Simulation summary

harmonic transition-state theory on rev-vdW-DF2 predicts that the reaction SiHCl3* → SiHCl2* + Cl* on Mo(321) (remark: this method missed its lab check on barriers; it probably has a faster way to split; the saddle is mainly another motion than the bond's breaking; further bonds break past the saddle) has a log10 of the forward rate constant in s⁻¹ (200 °C) of 10.2, a log10 of the forward rate constant in s⁻¹ (300 °C) of 10.6, a log10 of the forward rate constant in s⁻¹ (400 °C) of 10.8, a log10 of the backward rate constant in s⁻¹ (300 °C, per site at unit coverages) of -20.5 and a log10 of the reaction probability per collision from the gas (300 °C) of 0.0.
harmonic transition-state theory on rev-vdW-DF2 predicts that the surface reaction hfac(ads) + CH3CH2OH(ads) → Hhfac(ads) + CH3CH2O(ads) on Ru(0001) (Hhfac: hexafluoroacetylacetone (enol), hfac: hexafluoroacetylacetonate) (remark: this method missed its lab check on barriers; a lower minimum lies just before the saddle; no saddle was found on the path) has a log10 of the forward rate constant in s⁻¹ (200 °C, per site at unit coverages) of 11.7, a log10 of the forward rate constant in s⁻¹ (300 °C, per site at unit coverages) of 11.8 and a log10 of the forward rate constant in s⁻¹ (400 °C, per site at unit coverages) of 11.9.
harmonic transition-state theory on optB88-vdW//rev-vdW-DF2 predicts that the reaction RhCp(CO)2* + H* → Rh(CO)2* + CpH* on Rh(111) (remark: the same calculation in rev-vdW-DF2 missed its lab check on barriers; the path may rise further; only an estimate, as no saddle converged) has a log10 of the forward rate constant in s⁻¹ (200 °C, per site at unit coverages) of 8.5, a log10 of the forward rate constant in s⁻¹ (300 °C, per site at unit coverages) of 9.1, a log10 of the forward rate constant in s⁻¹ (400 °C, per site at unit coverages) of 9.6 and a log10 of the backward rate constant in s⁻¹ (300 °C, per site at unit coverages) of 9.7.
harmonic transition-state theory on RPBE//rev-vdW-DF2 predicts that BHCl(ads) → BCl(ads) + H(ads) on the Ir(111) surface (remark: the saddle is mainly another motion than the bond's breaking) has a log10 of the forward rate constant in s⁻¹ (200 °C) of 11.8, a log10 of the forward rate constant in s⁻¹ (300 °C) of 12.0, a log10 of the forward rate constant in s⁻¹ (400 °C) of 12.2 and a log10 of the backward rate constant in s⁻¹ (300 °C, per site at unit coverages) of 1.4.